Calculated properties

CaVO₂ (space group C2/m) was studied in GGA-PBEsol, where its highest spin magnetic moment among all atomic sites equals 2.236 μB. cesium vanadium trichloride (space group P6₃/mmc) (+1% biaxial strain in the (0001) plane) was studied in PBEsol+U (remark: doubtful: the run may have ended in a false, metastable or unconverged electronic or spin state), where its highest spin magnetic moment among all atomic sites equals 2.044 μB. In the lab, unstrained CsVCl3 (CsNiCl3 type, P63/mmc) shows an ordered moment of 1.9 μB (single crystal, for V, extrapolated to 0 K). Within HSE, α-ferric oxide (space group R3̄c) (+1.12% shear strain between [11-20] and [0001]) is found to have a highest spin magnetic moment among all atomic sites of 4.264 μB. In experiments on unstrained Fe2O3 (α, corundum, R-3c), the ordered moment is 5 μB (for Fe). CsRbMgCrH₆ (space group P3m1) (spins alternating (10-10) planes) was studied in PBEsol+SOC, where its highest spin magnetic moment among all atomic sites equals 1.912 μB and its maximum on-site orbital magnetic moment (absolute value) equals 0.005 μB. Within HSE, SrRuFeO₆ (space group P3̄1c) (-3% biaxial strain in the (0001) plane) is found to have a highest spin magnetic moment among all atomic sites of 2.648 μB and an average in-plane stress (tensile positive) of -8.499 GPa. Within HSEsol, MgCr5Te8 (space group F-43m) is found to have a highest spin magnetic moment among all atomic sites of 3.886 μB. FePd₃ (space group Pmmn) (spins up-down-up-down) was studied in SOGGA, where its highest spin magnetic moment among all atomic sites equals 3.218 μB and its energy relative to the FM-initialized state equals 161.4 meV per Fe atom. In the lab, FePd3 (phase not stated) shows an ordered moment of 3 μB (for Fe). O (space group P42/mnm) (at 4.5 GPa) was studied in r²SCAN, where its highest spin magnetic moment among all atomic sites equals 0.659 μB. Co₂Pt (space group Cmcm) (spins up-up-down-down) was studied in HSE, where its highest spin magnetic moment among all atomic sites equals 2.191 μB. Within GGA-PBEsol, K₂LiTiCl₆ (space group P3̄m1) is found to have a highest spin magnetic moment among all atomic sites of 0.823 μB. PbMoF₆ (space group P312) (+3% uniaxial strain along [0001], other dimensions held) was studied in HSE, where its highest spin magnetic moment among all atomic sites equals 1.732 μB, its strain energy equals 2.429 meV atom⁻¹ and its uniaxial stress (tension positive) equals 2.030 GPa. BaCuF₆ (space group R3̄m) was studied in HSE, where its highest spin magnetic moment among all atomic sites equals 0.588 μB. MgCr₃VSe₈ (space group R3m) (on the lattice of MgCr3VS8) was studied in r²SCAN, where its highest spin magnetic moment among all atomic sites equals 2.916 μB. TiV₃O₈ (space group Pm) (+2.4% shear strain between [100] and [010]) was studied in r²SCAN, where its highest spin magnetic moment among all atomic sites equals 1.082 μB, its strain energy equals 0.684 meV atom⁻¹ and its σ_shear equals 0.525 GPa. Hf2TiIrO8 (space group C2/m) was studied in HSE, where its highest spin magnetic moment among all atomic sites equals 0.725 μB. Within optB86b-vdW, InMgTiCl₆ (space group P312) is found to have a highest spin magnetic moment among all atomic sites of 0.867 μB. Within GGA-PBEsol, WCo (space group Pm3̄m) (remark: not the ground state) is found to have a highest spin magnetic moment among all atomic sites of 1.244 μB. Within mTASK, Cs₂LiCrH₆ (space group P3̄m1) is found to have a highest spin magnetic moment among all atomic sites of 3.296 μB. Eu2SiN2O2 (space group P-3m1) (on the lattice of Eu2CN2O2) was studied in HSE, where its highest spin magnetic moment among all atomic sites equals 5.903 μB. nickel selenate (space group Cmcm) was studied in optPBE-vdW (remark: not the ground state), where its highest spin magnetic moment among all atomic sites equals 1.592 μB. Within r²SCAN, NiOF₃ (space group C2/m) (-2.4% uniaxial strain along [010], other dimensions held) is found to have a highest spin magnetic moment among all atomic sites of 2.042 μB. Within WC, Eu₂H₃I (space group P3̄m1) is found to have a highest spin magnetic moment among all atomic sites of 6.808 μB. K₃MnCl₅ (space group I4/mcm) (spins ferromagnetic) was studied in MGGAC, where its highest spin magnetic moment among all atomic sites equals 4.489 μB. Within GGA-PBEsol, murdochite-type Mg₆MnO₈ (-0.5% uniaxial strain along [001]) is found to have a highest spin magnetic moment among all atomic sites of 2.747 μB, a MAE per atom (> 0 for easy axis) of 0.000 meV atom⁻¹, a K_MCA (> 0 for an easy axis) of -0.001 MJ/m³, a strain energy of 0.209 meV atom⁻¹ and a uniaxial stress (tension positive) of -1.203 GPa.